r2SCAN+U+rVV10 and HSE06 gives MoOF3 (Cm) a largest shear thickness coupling k2 of 29.5 %, a largest clamped film e31f of 1.47 C/m² and a largest harvesting figure of 22.3 GPa.
r2SCAN+U and HSE06 predicts that MgVSiO5 (P1) has a largest shear thickness coupling k2 of 15.6 %, a largest clamped film e31f of 1.82 C/m² and a largest harvesting figure of 24.7 GPa.